Formula	Space group	System	Theory	Remark	Result	experimental value
NbFeGe₂	P4/nmm	(100) slab, film 3.6 angstroms in thickness	DFT-HSE06	doubtful: it includes the strain energy of another functional's geometry	surface energy 1.78 J/m²	-
In₃Au₂IrY₃	P6̄2m	(101̄0) slab, film 6.6 angstroms in thickness	vdW-DF-C09	-	density of states within about 0.2 eV of the Fermi level 0.895 states/eV per atom	-
Pb₂CaTe₃	Immm	(010) slab, film 16.0 angstroms in thickness	DFT-HSE06	-	ionization potential 4.81 eV	-
Ga₅P₄Sb	I4̄	(100) slab, film 8.8 angstroms in thickness	HSE12s+SOC	-	ionization potential 5.05 eV	-
Zn₈LaCa₃	P3	V_Zn⁰ defect (site 1 of 4), 36 atoms per supercell	DFT-HSE06	-	density of states within about 0.4 eV of the Fermi level 0.419 states/eV per atom	-
Fe₆MgGe₆	P6/mmm	-	DFT-r2SCAN	-	lattice constant a 5.049 Å; lattice constant c 8.182 Å	a = 5.067, c = 8.045 Å (single crystal, X-ray diffraction)
Pd₃Cs₂S₄	Fmmm	-	HISS	-	computed band gap 2.80 eV	-
Al₆P₅As	C222	-	DFT-PBEsol	-	energy of formation -0.55 eV per atom	-
enargite-type Cu₃PSe₄	-	Pt_Cu defect (site 2 of 2), 1-in-12 replacement	DFT-HSE06	doubtful: it includes the strain energy of another functional's geometry	substitution energy 1.49 eV	-
Mg₆S₅Se	C2/m	Te_Se defect, 1-in-6 replacement	DFT (LDA)	doubtful: it includes the strain energy of another functional's geometry	substitution energy 1.50 eV	-
Heusler TiCo2Al	Fm-3m	Ru substituting for Ti, 1 in 8	MS0	-	density of states within about 0.4 eV of the Fermi level 0.286 states/eV per atom; spin polarisation near the Fermi level 79.89 %; net spin moment of the cell 12 μB; largest spin moment on one atom 1.173 μB	-
Ta₂Hf₃S₅Se₅	P3m1	V_Hf⁰ defect (next to 3 S and 3 Se), 45 atoms per supercell	rVV10	-	density of states within about 0.4 eV of the Fermi level 0.379 states/eV per atom	-